Calculated properties

Compound; System; Method; Result
clean Si(001)-(2×1); "reaction SbCl3(g) → SbCl2* + Cl* (dissociative adsorption; the two halves go to the two atoms of one dimer) at whichever two nearby dimer atoms give the lowest path (bare Si and bare Si), surface cell area 2.36 nm²"; r2SCAN+rVV10; "zero-point correction to the adsorption energy before reaction 0.01 eV; zero-point correction to the reaction energy (from the separated reactants to the product) 0.05 eV"
bare monoclinic HfO2(-111); etch step ClF3(g) → ClF (on 1 O) + 2 F (each on 1 Hf) (ClF3 breaking its Cl-F bond), 1.31 nm² cell; r2SCAN+rVV10; "zero-point correction to the adsorption energy before reaction 0.03 eV; zero-point correction to the reaction energy (from the separated reactants to the product) 0.04 eV"
alpha-cristobalite SiO2 (101) surface bearing 4.9 F per square nanometre; "etch step (*O)SiF3 + F2(g) → *OF + SiF4(g) (F2 breaking the last Si-O back bond; once the site has reacted with 2 HF), surface unit cell of 1.63 nm²"; r2SCAN+rVV10; "zero-point correction to the adsorption energy before reaction 0.02 eV; zero-point correction to the reaction energy (from the separated reactants to the separated products) 0.01 eV"